DFT results

Formula, Space group, System, Method, Remark, Result
β-Si3N4, -, "C atom occupying a N lattice site complexed with a vacant N site, most stable geometry for each charge state", HSE06, not checked against measurements, "shift of the defect formation energy on -1.5% hydrostatic volume change, q = +2, Fermi level pinned at the valence band maximum 209 meV; shift of the defect formation energy on +1.5% hydrostatic volume change, q = +2, Fermi level pinned at the valence band maximum -223 meV; strain-induced shift in formation energy under -2% in-plane biaxial strain on (001), q = +2, EF = E_VBM 550 meV; strain-induced shift in formation energy under +2% in-plane biaxial strain on (001), q = +2, EF = E_VBM -787 meV; ΔE_form (-1% strain, uniaxial stress ∥ [100], q = +2, EF at VBM, most stable orientation) 56 meV; ΔE_form (+1% strain, uniaxial stress ∥ [100], q = +2, EF at VBM, most stable orientation) -165 meV"
isolated slab with 5 metal-atom layers built from bulk ferroelectric Pca21 Hf0.5Zr0.5O2 in the (111) orientation, -, "spontaneous polarization along c, Hf/Zr/Hf/Zr plane sequence, 2 H2O/45 Å² adsorbed on each face, 1 H⁺/45 Å² shifted from the + face to the − face", r²SCAN+rVV10, not checked against measurements, average metal–oxygen bond distance for O bonded to 3 cations at the negatively poled surface 2.11 Å; mean QTAIM charge of O coordinated by 3 cations at the negative-polarization surface -1.32 e; average metal–oxygen bond distance for O bonded to 4 cations at the negatively poled surface 2.19 Å; mean QTAIM charge of O coordinated by 4 cations at the negative-polarization surface -1.35 e; average cation–OH bond length for 1-fold coordinated OH on the negative polar surface 2.10 Å; average Bader charge of OH coordinated to 1 cation on the negatively polarized surface -0.68 e
W substituting for Ti in amorphous Ti38B25N37, -, arithmetic mean over sites, r2SCAN, not checked against measurements; a learned potential made the glass, substitution energy relative to bulk W and bulk Ti 2.60 eV
4H-SiC, -, "B atom occupying a C lattice site complexed with a F atom occupying a C lattice site, 4H polytype, charge +1, spin 1/2, on the quasi-cubic site of C and the quasi-cubic site of C, about C1 symmetry, nucleus: F with 2 Si at 1.84 to 1.86 Å, part of the defect, 2.54 Å from the atom with the most spin", PBEsol on HSE06 geometries, this charge is never the stable one, net unpaired spin inside the atomic Voronoi polyhedron 0.106 electrons
"amorphous mixed oxide of indium, gallium and zinc in the atomic proportions 1:3:2", -, "Ga atom (bonded to 5 O; 3.39 Å from the defect) (the higher in coupling of 2 such) at interstitial H (charge +1; as a hydroxyl; nearest metals Ga at 2.5 Å, Zn at 2.7 Å, In at 2.8 Å, Ga at 3.4 Å and Ga at 3.4 Å)", r2SCAN, such values missed their lab check; a learned potential made the glass, ⁷¹Ga quadrupolar coupling constant C_Q 15.8 MHz; EFG asymmetry parameter η 0.83
reaction Mo((CH3)3CN)2Cl2* + B* → Mo((CH3)3CN)2Cl* + BCl* on Mo(110), -, -, rev-vdW-DF2, this method puts whole depositions too far uphill, "reaction energy relative to isolated adsorbed species, without coadsorbate interactions 0.55 eV"
Cu substituting for one Co atom at a depth of 2.1 Å in Al/Co-terminated CoAl(110), -, -, rev-vdW-DF2, -, z(Cu) − z(top atoms of clean surface) -2.06 Å; Cu off-centering distance 0.08 Å; nearest Cu–Al separation 2.50 Å; nearest Cu–Co separation 2.72 Å; QTAIM charge of Cu -1.01 e; Δr_max (host atoms) 0.15 Å
c-Si, -, "Au on a lattice site complexed with an O interstitial, charge 0, Cs symmetry, local vibrational mode: the highest of 2, an asymmetric Si-O-Si stretch", r2SCAN, -, "vibrational frequency in the harmonic approximation 1082 cm⁻¹; harmonic vibrational frequency (64-site supercell, single k-point) 1079 cm⁻¹; ω_harm (¹⁶O→¹⁸O at defect O) 1032 cm⁻¹"
Ti5Si3, P63/mcm, "(10-11) facet, outer planes as cut: TiSi/Ti/Si/Ti2 at depths of 0.0/0.3/0.4/1.0 Å", r²SCAN+rVV10//rev-vdW-DF2, not checked against measurements, surface energy γ (at mid-range chemical potentials) 2.63 J/m2
TaCoB2, Pnma, "structure optimized with r2SCAN, axes chosen so that c > a > b", LAK, -, "product of bulk resistivity and electron mean free path for current along a, with constant mean free path 38.7 ×10⁻¹⁶ Ω m²; product of bulk resistivity and electron mean free path for current along b, with constant mean free path 28.9 ×10⁻¹⁶ Ω m²; (ρ₀λ)_c, constant mean free path 27.0 ×10⁻¹⁶ Ω m²; resistivity × mean free path (constant MFP, based on direction-averaged conductivity) 30.8 ×10⁻¹⁶ Ω m²"
the gas-phase dissociative ionization e⁻ + SiCl2(py) → SiCl2 + pyridine⁺ + 2 e⁻, -, py: pyridine, PBE0-D3(BJ)//ωB97X-D3(BJ), not checked against measurements, thermodynamic threshold (T = 0 K) 10.04 eV
gas-phase ion-pair dissociation e⁻ + ScCl3 → ScCl2⁺ + Cl⁻ + e⁻, -, -, r²SCAN-D4//ωB97X-D3(BJ), not checked against measurements, thermodynamic threshold (T = 0 K) 8.65 eV
gaseous GeH2Cl2, -, name: dichlorogermane, binary-encounter-Bethe (BEB) theory on Hartree-Fock orbitals with an ωB97M-V threshold, not checked against measurements, ⟨σ_ion v⟩ for Maxwellian electrons at kT_e = 2 eV 1.4e-16 m³/s; ⟨σ_ion v⟩ for Maxwellian electrons at kT_e = 3 eV 1.5e-15 m³/s; ⟨σ_ion v⟩ for Maxwellian electrons at kT_e = 5 eV 1.2e-14 m³/s; ⟨σ_ion v⟩ for Maxwellian electrons at kT_e = 10 eV 6.8e-14 m³/s
low quartz (SiO2), -, "P atom occupying a Si lattice site complexed with a vacant Si site, charge 0, spin 1/2, about C1 symmetry, nucleus: Si with 4 O at 1.60 to 1.69 Å, 2.44 Å from the atom with the most spin", HSE06, the isotropic part lacks core polarization, ²⁹Si HFC Axx (principal value of smallest magnitude) 8.18 MHz; ²⁹Si A-tensor principal component of second-largest magnitude 9.41 MHz; ²⁹Si principal hyperfine coupling constant of largest magnitude 11.0 MHz
PtSi, Pnma, "isolated [010] nanowire with a diameter of 0.57 nm, made, 6-atom Pt3Si3 repeat unit, axial transport at 300 K", r2SCAN, "not checked against measurements; magnetic here, unlike the bulk, perhaps spuriously; another spin state competes", conductance in the ballistic limit 2.86 G₀; G_ballistic/A 0.882 ×10¹⁵ S/m²; ballistic G/A as a fraction of the bulk value 2.05; conductivity normalised by its bulk value at the same constant τ 1.81; relative contribution of the majority spin channel to the total ballistic conductance 47 %
HfO2 in the monoclinic P21/c phase with cation-site fractions of 6.25% Al and 6.25% Y and a compensating O-site vacancy fraction of 3.12%, -, "fully relaxed, single Hf28Al2Y2O62 SQS", PBEsol, not checked against measurements, "min(apc, bpc, cpc) 5.128 Å; median of the three pseudocubic lattice parameters 5.162 Å; longest pseudocubic lattice parameter 5.271 Å"
"Ge(100)-(2×1), with one OH and one H on each dimer, and every OH on the same side of the row", -, "band of the torsion of OH bonded to Ge (one mode per cell) at the reacting site after the step O-H* + Hf(NMe2)4 → O-Hf(NMe2)3* + HNMe2, 1.3 nm² cell", PBEsol, "not checked against measurements; the product may have lower forms; rough, from few k-points", "infrared intensity per cell, sum of the two in-plane polarizations 59 km/mol"
Al substituting for Hf at the 180° domain wall on (010) in ferroelectric orthorhombic (Pca2_1) Hf0.5Zr0.5O2, -, "wall preserving the tetragonal pattern and polar-layer registry, alternating cation layers stacked along c, defect of charge -1 at (0, 0, 0) in the nonpolar parent cell, one per 53 Å² of wall, oxygen shifting only within its metal tetrahedron as the wall advances", LDA on r²SCAN+rVV10 geometries, "not checked against measurements; the wall slides freely from some places; uncorrected for its images' field, which can attract the wall", highest overall energy barrier for domain-wall motion past the defect in the easier direction 0.507 eV; highest overall energy barrier for domain-wall motion past the defect in the harder direction 0.507 eV
gaseous [TaF5]2, -, name: tantalum pentafluoride dimer, ωB97M-V//ωB97X-D3(BJ), -, Ta 5d weight in the excess-electron MO of the relaxed anion 73 %; F 2p weight in the excess-electron MO of the relaxed anion 17 %; weight of the relaxed anion's excess-electron orbital outside the span of the occupied free-atom shells 8 %; RMS orbital radius of the additional electron in the relaxed negative ion 1.3 Å
Ni(tmeda)Cl2 + SiH2Cl2 → NiH(tmeda)Cl + SiHCl3 ligand-transfer reaction in the gas phase, -, tmeda: tetramethylethylenediamine, ωB97X-D3(BJ), a ground state's spin is unsure, change in entropy from reactants to products at 298 K and 1 bar 4.4 J/(mol K); ZPE contribution to the enthalpy of reaction -4.4 kJ mol⁻¹
amorphous In-Zn oxide (In:Zn = 1:1), -, "In atom (with a share of the trapped electrons; neighbours O at 2.15, 2.19 and 2.26 Å; nearest metal In at 2.97 Å; 1.96 Å from the defect) at an O vacancy (charge 0; the missing O was bonded to 3 In and 1 Zn; nearest metals In at 2.0 Å, In at 2.4 Å, Zn at 2.6 Å, In at 2.8 Å and Zn at 3.4 Å)", LAK ΔSCF on r²SCAN geometries, not checked against measurements; a learned potential made the glass, In 3d core-level shift (CLS) from the mean In binding energy in the pristine film -0.17 eV
ordered Ga0.125Al0.875N, Cm, "C interstitial, ordered phase of the alloy", r2SCAN, the spin is unsure; a lower state may be missing, μ_C in the PAW sphere at defect charge state q = -1 0.31 μB
beta-Ga2O3, -, "Pt interstitial, using elemental reference phases for the atomic chemical potentials", r²SCAN with HSE06 band edges, a lower state may be missing; not checked against measurements, energy of defect formation with the Fermi level at the gap centre 4.23 eV; favored charge state for the Fermi level at the gap center 2 e
Σ55 (756)[11-2] symmetric tilt grain boundary in bcc Ta, -, -, LAK + Landauer transport, the same calculation in r2SCAN missed its lab check, Sharvin-corrected specific resistance 0.661 fΩ m²; R̄ 51.9 %; Landauer conductance per unit cross-sectional area 0.7857 ×10¹⁵ S/m²